Calculated properties

N12-SX gives cobalt tin fluoride (CoSnF6) (R-3) a calculated band gap of 4.7 eV.
B3LYP predicts that cadmium zinc telluride (Cd2ZnTe3) (P3m1) (under biaxial strain of +1% in the (0001) plane, other dimensions fixed) has a calculated band gap of 1.7 eV.
LDA gives Hf2WS2Se4 (C2) a density of states within about 0.2 eV of the Fermi level of 0.606 states/eV per atom.
WC predicts that intermetallic Ni2TaAl3 (Cmmm) (remark: doubtful: it includes the strain energy of another functional's geometry) has an energy of formation of -0.4 eV per atom.
PBEsol+D3(BJ) gives intermetallic Sr2CaCu (P4mm) (remark: doubtful: it includes the strain energy of another functional's geometry) an energy of formation of 0.1 eV per atom.
r2SCAN gives ordered Hf0.5Ti0.5Au (P4mm) a density of states within about 0.2 eV of the Fermi level of 0.489 states/eV per atom and a mean Fermi velocity of 4.609 10⁵ m/s.
HSE06 predicts that calcium zirconium oxide (CaZrO3) (R-3) (remark: without LO-TO splitting) has a top optical phonon of 662 cm⁻¹.
WC gives silver scandium indium sulfide (Ag2ScInS4) (I-4) a transverse speed of sound in a polycrystal of 1.449 km/s and an elastic Debye temperature of 170.8 K.